compound, symmetry, system, method, remark, e²qQ/h of ²⁷Al [MHz], N↑ − N↓ in the atom's Voronoi cell [electrons]
wurtzite AlN, -, "Si_{Al}-Hf_{Al} pair, charge +1, spin 1/2, about C1 symmetry, nucleus: Al with 4 N at 1.86 to 1.89 Å, 3.18 Å from the atom with the most spin", r2SCAN on HSE06 geometries, sensitive to the k-mesh, -1.97, 0.015
α-Al2O3, R-3c, "Hf on Al's site next to a vacancy of Al, charge -3, spin 1/2, about C1 symmetry, nucleus: Al with 6 O at 1.85 to 2.01 Å, 3.62 Å from the atom with the most spin", PBEsol on HSE06 geometries, -, -5.52, 0.005